{"compound": "amorphous HfO₂ with 6.7 OH/nm²", "system": "reaction O-Hf(C5H5)(NMe2)2* + H2O → O-Hf(C5H5)(NMe2)(OH)* + HNMe2 (co-reactant's ligand exchange; following O-H* + HfCp(NMe2)3 → O-Hf(C5H5)(NMe2)2* + HNMe2; the grafted Hf is bonded to one O and one OH of the surface), periodic surface cell, 1.19 nm²", "method": "r²SCAN+rVV10", "remark": "this method missed its lab check on barriers; a higher saddle may lie on the way; one patch of a glass that a learned potential made; the barrier may be largely the molecule's release from another site", "activation energy from the adsorbed state [eV]": 0.72, "energy of the transition state above the separated reactants [eV]": -0.17, "backward barrier from the adsorbed products [eV]": 1.50}
{"compound": "Ge(111) with a single hydrogen atom chemisorbed on each first-layer germanium atom", "system": "etch step (*Ge)3GeH + MeOH(g) → (*Ge)3Ge(OCH3) + H2(g) (MeOH replacing H), supercell cross-section 1.25 nm²", "method": "rev-vdW-DF2//r²SCAN+rVV10", "remark": "r2SCAN+rVV10 missed its lab check on barriers", "activation energy from the adsorbed state [eV]": 1.50, "ΔETS vs. isolated reactants [eV]": 1.31, "backward barrier from the surface-bound products [eV]": 1.57, "effective barrier (largest energy rise from an earlier to a later state along the pathway, including desorption) [eV]": 1.50}
{"compound": "NH₂-terminated α-cristobalite SiO₂(101) at 4.9 NH₂ nm⁻²", "system": "etch step (*O)SiF3 + Cl2(g) → *OCl + SiClF3(g) (Cl2 breaking the last Si-O back bond; once the site has reacted with 2 HF), supercell cross-section 1.63 nm²", "method": "HSE06-D3(BJ)//r²SCAN+rVV10 with a CCSD(T) cluster correction", "remark": "r2SCAN+rVV10 missed its lab check on barriers; a lower path may exist; the surface is metastable, as it has a lower form", "activation energy from the adsorbed state [eV]": 3.73, "ΔETS vs. isolated reactants [eV]": 3.29, "backward barrier from the surface-bound products [eV]": 1.97}
{"compound": "otherwise H-covered Ge(001) with a (2×1) reconstruction", "system": "reaction SiH2Cl2(g) → SiH2Cl* + Cl* (dissociative adsorption; SiH2Cl goes to the Ge atom and Cl to the Ga atom) at the two atoms of one dimer (bare Ge and bare Ga), periodic surface cell, 2.56 nm²", "method": "rev-vdW-DF2//r²SCAN+rVV10", "remark": "r2SCAN+rVV10 missed its lab check on barriers", "activation energy from the adsorbed state [eV]": 0.51, "energy of the transition state above the separated reactants [eV]": 0.08, "barrier for the reverse reaction [eV]": 1.25, "energetic span δE, max(Ej − Ei) with state j after state i [eV]": 0.51}
{"compound": "Si(110) with a single hydrogen atom chemisorbed on each first-layer silicon atom", "system": "etch step (*Si)(*SiH)Si(OH)2 + H2O(g) → (*SiH)Si(OH)3 + *SiH (H2O breaking the Si-Si back bond; once the site has reacted with 1 H2O), supercell cross-section 1.25 nm²", "method": "HSE06-D3(BJ)//r²SCAN+rVV10 with a CCSD(T) cluster correction", "remark": "r2SCAN+rVV10 missed its lab check on barriers", "activation energy from the adsorbed state [eV]": 1.23, "ΔETS vs. isolated reactants [eV]": 0.79, "reverse activation barrier [eV]": 2.32, "overall barrier height (largest energy of any state relative to any preceding state) [eV]": 1.23}
{"compound": "OH/H-terminated Si₀.₅Ge₀.₅(100) (OH on Si and H on Ge in each dimer, alternating sides of the row)", "system": "etch step (*Ge)2(*GeH)Si(OH) + HF(g) → (*Ge)2SiF(OH) + *GeH2 (HF breaking the Si-Ge dimer bond), attack on the 2.46 Å bond of the Si with pre-reaction bonds to O (1.66 Å) and Ge (2.39, 2.39, 2.46 Å), in a cell of 1.22 nm²", "method": "rev-vdW-DF2//r²SCAN+rVV10", "remark": "r2SCAN+rVV10 missed its lab check on barriers; one random arrangement of the alloy", "activation energy from the adsorbed state [eV]": 1.50, "ΔETS vs. isolated reactants [eV]": 0.87, "reverse activation barrier [eV]": 2.15}
{"compound": "hydroxylated α-Al₂O₃(0001) with 15.3 bridging OH/nm²", "system": "reaction O-AlMe2* + N2O → O-AlMe(OMe)* + N2 (oxidant's insertion; following O-H* + AlMe3 → O-AlMe2* + CH4; the grafted Al is bonded to one O and one OH of the surface), periodic surface cell, 1.37 nm²", "method": "HSE06-D3(BJ)//r²SCAN+rVV10", "remark": "not checked against measurements", "activation energy from the adsorbed state [eV]": 1.89, "energy of the transition state above the separated reactants [eV]": 1.53, "backward barrier from the adsorbed products [eV]": 5.03, "overall reaction barrier, maximum energy rise from any state to a subsequent state, including product desorption [eV]": 1.89}
{"compound": "NH₂/NH-terminated β-Si₃N₄(0001) (6.0 NH₂/nm², 6.0 NH/nm²)", "system": "etch step (*N)2(*NH)SiF + HF(g) + H2O(g) → (*N)2SiF2···*NH2 + H2O(g) (HF adding across the Si-N back bond (to *NH), with H2O as the proton's relay; biaxially strained by -2%), supercell cross-section 1.44 nm²", "method": "r²SCAN+rVV10", "remark": "this method missed its lab check on barriers; other bonds change too", "activation energy from the adsorbed state [eV]": 1.27, "ΔETS vs. isolated reactants [eV]": -0.10, "reverse barrier height (from an intermediate state) [eV]": 0.81, "effective barrier (largest energy rise from an earlier to a later state along the pathway, including desorption) [eV]": 1.53}
{"compound": "hydroxylated In₂O₃ (bixbyite) (111), 3.4 bridging OH/nm^2", "system": "reaction O-H* + AlCl3 → O-AlCl2* + HCl (first ligand exchange), periodic surface cell, 1.78 nm²", "method": "HSE06-D3(BJ)//r²SCAN+rVV10", "remark": "r2SCAN+rVV10 missed its lab check on barriers; the saddle may be that of another motion", "activation barrier, largest rise from a minimum to a saddle [eV]": 1.10, "energy of the transition state above the separated reactants [eV]": -2.28, "Eb,rev from an intermediate state [eV]": 0.35, "overall reaction barrier, maximum energy rise from any state to a subsequent state, including product desorption [eV]": 1.45}
{"compound": "4H-SiC(112̄0) passivated with hydrogen except at the sites involved", "system": "reaction CH3* + H* → CH2* + H2(g) (elimination from an adsorbed fragment; the group's H leaves with the other site's H) at two bonded surface atoms (Si-CH3 and C-H), slab area 1.07 nm² per cell", "method": "HSE06-D3(BJ)//r²SCAN+rVV10", "remark": "not checked against measurements", "energy barrier [eV]": 4.67}
{"compound": "amorphous-phase MgSiO₃", "system": "reaction Si-O + H2 → Si-H + H-O of one molecule with one Si-O bond, 3 typical bonds, averaged", "method": "r²SCAN on r²SCAN+rVV10 geometries", "remark": "barely checked against measurements; a learned potential made the glass; probably about 0.2 eV too low, to judge by coupled cluster on molecules; the search is unsure in glasses with a metal; at some sites a higher saddle may lie on the way; at some sites it includes the molecule's move from another atom, where it may react more easily", "E_act with respect to the molecule's most favorable state next to the bond [eV]": 2.07}
{"compound": "hydroxylated wz-ZnO(0001) at a bridging-OH density of 5.6 nm⁻²", "system": "reaction O-H* + InCl3 → O-InCl2* + HCl (first ligand exchange), slab area 1.08 nm² per cell", "method": "HSE06-D3(BJ)//r²SCAN+rVV10", "remark": "r2SCAN+rVV10 missed its lab check on barriers; the polar slab has an unscreened field; the saddle may be that of another motion", "forward barrier relative to an intermediate [eV]": 2.44, "ΔETS (vs. separated reactants) [eV]": -1.51, "reverse energy barrier starting from an intermediate [eV]": 1.18, "effective barrier with desorption included (largest climb from any state to a later one along the reaction path) [eV]": 2.85}
{"compound": "otherwise H-covered Ge(001) with a (2×1) reconstruction", "system": "reaction SnH4(g) → SnH3* + H* (dissociative adsorption; SnH3 goes to the Sn atom and H to the Ge atom) at the two atoms of one dimer (bare Ge and bare Sn), periodic surface cell, 2.56 nm²", "method": "rev-vdW-DF2//r²SCAN+rVV10", "remark": "r2SCAN+rVV10 missed its lab check on barriers; the saddle covers only part of the step", "activation energy from the adsorbed state [eV]": 0.26, "energy of the transition state above the separated reactants [eV]": -0.18}